Within DFT (PBE), chalcopyrite magnesium silicon diphosphide (+1.5% (001) biaxial strain) is found to have a strain normal to the (001) plane of -2.315 %. NiPd2PtSi4 [#99] (-2.4% (001) biaxial strain) was studied in DFT (PBEsol), where its strain normal to the (001) plane equals 2.002 %. Within DFT (PBE), ordered Ga0.5Al0.5P [#115] (+1.5% (001) biaxial strain) is found to have a strain normal to the (001) plane of -1.369 %. ordered Sn0.5Ge0.5C7 [#115] (-0.5% (001) biaxial strain) was studied in DFT (PBE), where its strain normal to the (001) plane equals 0.240 %. WVN2Se2 [#123] (+3% (001) biaxial strain) was studied in PBE+D3(BJ), where its strain normal to the (001) plane equals -1.282 %. Within DFT (PBEsol), hafnium germanate [#113] (-1.2% (001) biaxial strain) is found to have a strain normal to the (001) plane of 0.818 %. Within DFT (PBE), HgIn2Se4 [I-4] (+0.75% biaxial strain in the (001) plane) is found to have a strain normal to the (001) plane of -0.777 %. LiInO [#123] (+1.5% (001) biaxial strain) was studied in DFT (PBEsol), where its strain normal to the (001) plane equals -0.300 %.